{"compound": "SiO2 on Si0.75Ge0.25(001) strained to Si", "system": "Si atom (bonded to 3 O at 1.63 to 1.65 Å and 1 Si at 2.52 Å; 1.3 Å from the defect's centre; 4.7 Å into the amorphous SiO2 from the interface) at an O vacancy (charge 0; 5.6 Å into the amorphous SiO2 from the interface) in a stack", "method": "hybrid DFT (HSE06)", "remark": "one small model of the interface; the alloy is an ordered stand-in", "intrinsic-atomic-orbital (IAO) charge of Si (ground state) [e]": 1.40}
{"compound": "α-Al2O3", "system": "tantalum in an interstitial position, spin magnetic moments of 0 and 1 μB in charge states +3 and +2, respectively, metastable in charge state +2", "method": "DD-r2SCAN", "remark": "one charge is never the lowest (negative U); it has rearranged away from the named sites", "mass-weighted displacement ΔQ between the charge states (+3/+2) [amu^½ Å]": 1.39, "largest displacement of an atom between the charge states (+3/+2) [Å]": 0.10}
{"compound": "1T-HfS2", "system": "lead at the hafnium position", "method": "DD-RSH-CAM", "distance from the Pb atom to its nearest neighbour, S (charge 0) [Å]": 2.62, "displacement of the Pb atom from the lattice site (charge 0) [Å]": 0.00, "distance from the Pb atom to its nearest neighbour, S (charge -1) [Å]": 2.69, "displacement of the Pb atom from the lattice site (charge -1) [Å]": 0.02, "distance from the Pb atom to its nearest neighbour, S (charge -2) [Å]": 2.75, "displacement of the Pb atom from the lattice site (charge -2) [Å]": 0.02}
{"compound": "the reaction MoCl5* → MoCl4* + Cl* on Si-terminated tetragonal MoSi2(112) precovered with 19.4 Mo per nm²", "system": "1.24 nm² cell", "method": "optB88-vdW//rev-vdW-DF2", "remark": "this method puts whole depositions too far uphill; the surface itself rearranges; the layer rearranges into a lower form than its reference; an adsorbed state may be short-lived; it may split as it lands", "reaction energy (each species adsorbed separately) [eV]": -1.68}
{"compound": "Pt at the Σ11 (113)[1-10] symmetric tilt grain boundary of fcc Cu", "system": "areal solute density 1/0.85 nm⁻²", "method": "RPBE", "remark": "only its sign in r2SCAN was checked against measurements", "Rice-Wang change in the work of separation per solute atom (negative if embrittling) (solute left where the cleavage finds it) [eV]": 0.29}
{"compound": "H interstitial near the amorphous Al2O3/monolayer MoS2 interface", "system": "1.0 Å into the amorphous Al2O3 from interface 1, bonded to 1 O at charge +1, bonded to 1 S at charge -1, Fermi level at the VBM of monolayer MoS2, against H2 molecules", "method": "HSE06+D3(BJ)", "remark": "one site in one model; its depth differs with its charge; not checked against measurements", "formation energy (charge -1) [eV]": 3.23}
{"compound": "H-covered Si(001)-2×1", "system": "reaction CH3(g) + H* → CH4(g) (abstraction by a radical) at a surface Si atom, 2.36 nm² cell", "method": "RPBE//r2SCAN+rVV10", "remark": "not checked against measurements", "adsorption energy before reaction (negative if bound) [eV]": 0.07, "reaction energy (from the separated reactants to the separated products) [eV]": -1.30, "reaction energy (from the separated reactants to the adsorbed products, before desorption) [eV]": -1.17, "desorption energy of the gaseous product [eV]": -0.12}
{"compound": "β-Si3N4(0001) with 6.0 NH2 and 6.0 NH per nm²", "system": "etch step (*N)2(*NH)GeF + HF(g) + H2O(g) → (*N)2GeF2···*NH2 + H2O(g) (HF adding across the Ge-N back bond (to *NH), with H2O as the proton's relay; Ge in place of the reacting Si atom), 1.50 nm² cell", "method": "transition-state theory on RPBE//r2SCAN+rVV10", "remark": "r2SCAN+rVV10 missed its lab check on barriers; a proton is already shared or passed in the adsorbed state", "log10 of the rate constant of crossing the barrier in s⁻¹ (from the adsorbed state, 25 °C)": -10.1, "log10 of the rate constant of crossing the barrier in s⁻¹ (from the adsorbed state, 250 °C)": -0.7, "log10 of the rate constant of crossing the barrier in s⁻¹ (from the adsorbed state, 600 °C)": 4.3}
{"compound": "2H-MoTe2", "space_group": "P63/mmc, No. 194", "system": "zinc at the molybdenum position", "method": "r2SCAN+rVV10 with HSE06 band edges", "remark": "a charge may not be stable", "transition level above valence band (+2/+1) [eV]": 0.10, "transition level below conduction band (+2/+1) [eV]": 1.09, "transition level above valence band (-1/-2) [eV]": 0.90, "transition level below conduction band (-1/-2) [eV]": 0.29}
{"compound": "Re", "space_group": "P63/mmc", "system": "interstitial O, most stable site, O next to 4 Re, O taken from H2O with release of H2", "method": "r2SCAN+rVV10 on rescaled r2SCAN geometries", "remark": "the same calculation in r2SCAN missed its lab check on heats of solution", "solution energy (without zero-point energy) [eV]": 2.45, "solution energy (with zero-point energy from r2SCAN) [eV]": 2.27}
{"compound": "third transition state in the aqueous cleavage of the Zr-O bond of Zr(OSiH3)2(OH)-OSiH3 (a cluster model of a silicate of Zr) by HF with H3O⁺", "system": "3 further explicit waters, etchant at 1 mol/L, its parts already together, a path on which the metal first binds the new group; at this point: Zr-O breaks", "method": "ωB97M-V/SMD//B3LYP-D4", "Zr-O Wiberg bond order (bond to the leaving group)": 0.07, "intrinsic atomic orbital charge on the central Zr [e]": 1.79, "intrinsic atomic orbital charge on the leaving O [e]": -0.88}
{"compound": "amorphous HfO2 on monolayer WSe2", "system": "Hf atom (bonded to 4 O at 1.94 to 2.16 Å, 1 H at 2.17 Å and 1 Se at 3.26 Å; bonded to the added H; 1.5 Å into the amorphous HfO2 from the interface) at an O vacancy with added H (charge +1; 1.9 Å into the amorphous HfO2 from the interface) in a stack", "method": "HSE06 ΔSCF on HSE06+D3(BJ) geometries", "remark": "atoms' shifts narrowly missed their lab check; one small model of the interface; the frozen core made Hf's shifts 21% too large in test molecules", "core-level Hf 4f binding-energy shift (relative to the same atom without the defect) [eV]": 0.35}
{"compound": "amorphous multicomponent oxide with In, Ga and Zn cations in a mole ratio of 4:1:1", "system": "In atom (bonded to 6 O at 2.07 to 2.27 Å), non-defective cell, melt-quench realization 7", "method": "HSE06 on r2SCAN geometries", "remark": "such values missed their lab check, which had only other elements; a learned potential made the glass", "quadrupole coupling C_Q of ¹¹⁵In [MHz]": -238}
{"compound": "ordered Ga0.25Al0.75P", "space_group": "P-43m, No. 215", "system": "barium at the aluminum position, alloy with an ordered atomic arrangement", "method": "DD-RSH-CAM", "distance from the Ba atom to its nearest neighbour, P (charge -1) [Å]": 2.87, "displacement of the Ba atom from the lattice site (charge -1) [Å]": 0.37}
{"compound": "β-Ga2O3", "system": "zinc at the gallium position paired with an oxygen vacancy defect, charge 0, spin 1/2, on the O site with 3 Ga at a mean 1.91 Å and the Ga site with 6 O at a mean 2.00 Å, about C1 symmetry, nucleus: Ga with 3 O at 1.84 to 1.88 Å, with the most spin", "method": "r2SCAN on HSE06 geometries", "remark": "this charge is never the stable one", "quadrupole coupling eQVzz/h of ⁶⁹Ga [MHz]": 18.0, "net spin on the atom (in its Voronoi cell) [electrons]": 0.453}
{"compound": "W", "space_group": "Im-3m, No. 229", "system": "kink in a step parallel to the [1-11] direction on the (110) facet, averaged over tungsten atoms having 10 neighbors within a 3.28 Å radius, from high-index (11 7 -2) without reconstruction, 7.3 Å between kinks, terraces of width 8.7 Å", "method": "DFT (PBEsol)", "outward displacement from the bulk site (normal to the vicinal surface) [Å]": -0.07, "mean change in its bond lengths from the bulk [%]": -1.2, "centre of its occupied d states (relative to the Fermi level) [eV]": -2.46}